Calculated properties

indium gallium oxide (amorphous, 2 In per 1 Ga), O atom (bonded to 3 In and 1 Ga at 1.91 to 2.43 Å), defect-free, quenched sample 8 by HSE06 on r²SCAN geometries (remark: such values missed their lab check; a learned potential made the glass) -> ¹⁷O QCC (C_Q) 4.10 MHz
amorphous In-Ga-Zn oxide (In:Ga:Zn = 3:2:1), O atom (bonded to 4 In; 3.02 Å from the defect) at an O vacancy holding one H (charge +1; as H on metal; the missing O was bonded to 2 In and 1 Ga; nearest metals Ga at 1.8 Å, In at 2.2 Å, In at 2.3 Å, In at 3.6 Å and Ga at 3.7 Å) by r²SCAN (remark: not checked against measurements; a learned potential made the glass; without the cell's charged background, about 0.2 eV higher per unit of positive charge; with the core hole its sign may differ) -> initial-state contribution to the O 1s binding energy shift from the average over O atoms in the defect-free film 0.26 eV, O 1s binding energy shift in the initial-state approximation, relative to the same atom without the defect 0.18 eV
BAs (F-43m), in shear on (110) along [1-10], other stresses relaxed by r²SCAN -> volumetric strain at a shear strain of 1.4% 0.0 %, volumetric strain at a shear strain of 3.5% 0.0 %, volumetric strain at a shear strain of 7% 0.0 %, volumetric strain at a shear strain of 10.5% 0.0 %, volumetric strain at a shear strain of 14% 0.0 %, volumetric strain at a shear strain of 17.5% -0.2 %
alpha-Al2O3 (R-3c), carbon–lanthanum defect pair (C_{Al}–La_{Al}), in its lowest form at each charge by DD-r²SCAN (remark: not checked against measurements) -> relaxation volume of the defect with charge 0 19.7 Å3
low quartz SiO2(10-10) with 7.6 vicinal silanols per square nanometre, etch step (*O)2Si(OH)2 + H2O(g) → (*O)Si(OH)3 + *OH (H2O breaking the Si-O back bond; once the site has reacted with 1 H2O), 1.31 nm² cell by HSE06-D3(BJ)//r²SCAN+rVV10 with a ωB97M-V cluster correction (remark: r2SCAN+rVV10 missed its lab check on barriers; a higher saddle may lie on the way) -> activation energy Ea with respect to the adsorbed reactant state 1.82 eV, transition-state energy relative to the separated reactants 1.18 eV, reverse barrier height 1.15 eV
GaAl3P4 (P-43m), Hf on Ga's site, an ordered alloy, in the growth that favours it most, with chemical potentials relative to the elements of -1.82 eV for Hf and 0 eV for Ga by r²SCAN with HSE06 band edges + a polaron self-interaction correction (remark: not checked against measurements) -> defect formation energy at the valence band maximum (q = 0) 2.75 eV
H/Ru(0001) (1 ML, fcc hollow), C atom (in C8H23N2Si; bonded to 2 H, N and C; C-N 1.46 Å, C-C 1.52 Å; one of 2 alike) of reacted SiH2(NEt2)2 (turned into C8H23N2Si (with H from the slab, on Ru)), coverage 0.63 per nm² by r²SCAN ΔSCF on r²SCAN+rVV10 geometries (remark: not checked against measurements; other products may be lower; the hole is probably overscreened in this small cell) -> core-level C 1s binding-energy shift (relative to C bonded to 2 H, N and C in gaseous SiH2(NEt2)2, after adding the adsorbate-free surface's work function) -0.21 eV, final-state (screening) part of the C 1s shift (relative to C bonded to 2 H, N and C in gaseous SiH2(NEt2)2, after adding the adsorbate-free surface's work function) -1.64 eV
AlN (P6_3mc), Ni_Al at a c-type screw threading dislocation, Burgers vector [0001], line along [0001], lowest core structure found, one defect per 10.0 Å of line by dielectric-dependent r²SCAN hybrid on r²SCAN geometries (remark: the same calculation in r2SCAN missed its lab check in Si) -> defect–dislocation interaction energy at defect charge q = -1, with attraction counted as positive 1.70 eV